Simulation summary

Ca5Ga4Sn (space group P4/mmm) by HISS+SOC → cell volume per atom 25.6 A^3/atom
Cd2 Hg3 S2 Te3 (space group Cm, #8) by PBEsol → cell volume per atom 30.4 A^3/atom
Au1 In1 Pd2 (space group P4_2/mmc, #131) by PET-OMat-S (machine-learned potential) → cell volume per atom 17.3 A^3/atom
Cd3Hg2Zn3S8 (space group P3m1) by r2SCAN → cell volume per atom 23.3 A^3/atom
Mo1 Nb5 (space group Cmmm, #65) by r2SCAN → cell volume per atom 17.5 A^3/atom
Ag2 As1 Cs4 Sb1 (space group Amm2, #38) by PBEsol → cell volume per atom 37.8 A^3/atom
Ca9Te2SeC9 (space group P-62m) by SevenNet-l3i5 (machine-learned potential) → cell volume per atom 20.3 A^3/atom
Al4 Zr5 (space group P6_3/mcm, #193) by EAM (force field) → cell volume per atom 21.6 A^3/atom